With HSEsol, we obtain for IrNiSr2 in R3m a near-Fermi-level density of states (DOS, window half-width ≈ 0.2 eV) of 0.640 states/eV per atom and an average electron speed at the Fermi level of 4.323 10⁵ m/s. With r2SCAN+D3(BJ), we obtain for In4S2Se3 in C2/m a near-Fermi-level density of states (DOS, window half-width ≈ 0.2 eV) of 0.234 states/eV per atom. With HSEsol, we obtain for BaGeZn in P63/mmc ((0001) plane strained biaxially by +2.4%, remaining dimensions unchanged) a near-Fermi-level density of states (DOS, window half-width ≈ 0.2 eV) of 0.094 states/eV per atom, an E_strained − E_unstrained of 11.55 meV/atom and a mean in-plane stress σ∥ (positive = tensile) of 2.753 GPa. With HSE06, we obtain for Pt2AuLi3 in P4/mmm (at 3 GPa) a near-Fermi-level density of states (DOS, window half-width ≈ 0.2 eV) of 0.197 states/eV per atom.